Computed values

At the PBE0-D3(BJ)//ωB97X-D3(BJ) level, gaseous W(CO)4(N2) (name: tetracarbonyl(dinitrogen)tungsten) (remark: not checked against measurements) shows a vertical IE of 8.23 eV, an AIE of 8.16 eV, a vertical electron affinity (VEA) of 1.87 eV, an EA_ad of 2.11 eV and an anion vertical detachment energy of 2.22 eV.
According to ωB97X-D3(BJ), gaseous Ru(PF3)2 (name: bis(trifluorophosphine)ruthenium) (remark: a ground state's spin is unsure) has a stockholder (Hirshfeld) charge on Ru of 0.17 e, a Hirshfeld charge on each trifluorophosphine ligand of -0.08 e, a net Hirshfeld spin population at the Ru site of 1.71 and a Hirshfeld spin population on each trifluorophosphine ligand of 0.14.
According to PBEsol on HSE06 geometries, a defect pair of substitutional sulfur and substitutional boron in diamond cubic Si [#227] (charge 0, spin 1/2, about C3v symmetry, nucleus: Si with 4 Si at 2.35 to 2.38 Å, 3.79 Å from the atom with the most spin, mean of 6 alike) (remark: probably depends on the cell's size; the isotropic part lacks core polarization) has an isotropic hyperfine interaction with the ²⁹Si nucleus of -5.67 MHz and a silicon-29 dipolar hyperfine coupling constant (A∥ − A_iso)/2 of -0.77 MHz.
At the r2SCAN with HSE06 band edges level, substitutional tungsten on the carbon site in 4H-SiC (Wyckoff 2b site, 4-fold coordinated by Si, mean neighbour distance 1.88 Å) (remark: spin-orbit coupling matters here, and is left out; less sure for a partly filled d or f shell; the host's gap may be too narrow) shows a (+2/+1) defect level above the top of the valence band of 1.30 eV, a (+2/+1) defect level below the bottom of the conduction band of 1.83 eV, a (+1/0) defect level above the top of the valence band of 1.87 eV, a (+1/0) defect level below the bottom of the conduction band of 1.27 eV, a (0/−1) defect level above the top of the valence band of 2.99 eV and a (0/−1) defect level below the bottom of the conduction band of 0.15 eV. Measurements on SiC (4H, P63mc) find a defect level below the conduction band of 1.45 eV (for W, deep donor (+/0), approximate optical photoionization threshold, photo-induced absorption threshold).
According to rev-vdW-DF2, a vacancy of Se beside a vacancy of Se across the layer in free-standing monolayer 1T-PtSe2 (remark: such values missed their lab check) has a (+1/0) defect level above the top of the valence band of 0.11 eV, a (+1/0) defect level below the bottom of the conduction band of 1.19 eV, a (+1/0) charge transition level relative to the vacuum level of -5.75 eV, a (0/−1) defect level above the top of the valence band of 1.20 eV, a (0/−1) defect level below the bottom of the conduction band of 0.10 eV and a (0/-1) charge transition level relative to the vacuum level of -4.66 eV.
At the optB88-vdW//r2SCAN+rVV10 level, the reaction O-H* + HfI4 → O-HfI3* + HI at a full inhibitor layer of ethanol (bound by EtOH + OH* → C2H5O* + H2O; 5.9 per nm²) on amorphous HfO2 with 6.7 OH per nm² (1.19 nm² cell) (remark: not checked against measurements; one patch of a glass that a learned potential made) shows an energy change of reaction from isolated reactants to adsorbed products of 0.23 eV.
According to ωB97M-V//ωB97X-D3(BJ), the gas-phase ion-pair formation e⁻ + In(NEtMe)2 → In(NEtMe)⁻ + NEtMe⁺ (rearranged) + e⁻ (remark: not checked against measurements) has a thermodynamic threshold (T = 0 K) of 5.73 eV.
According to r2SCAN+rVV10, the reaction CH3O3S* → CH3O2S* + O* at a full inhibitor layer of methanesulfonic acid (bound by MeSO3H → CH3SO3* + ½ H2; 6.1 per nm²) on bare W(110) (1.48 nm² cell) has a partial charge of the reacting W atom at the transition state from Bader analysis of 0.34 e, a partial charge of the reacting S atom at the transition state from Bader analysis of 2.38 e and a partial charge of the reacting O atom at the transition state from Bader analysis of -0.92 e.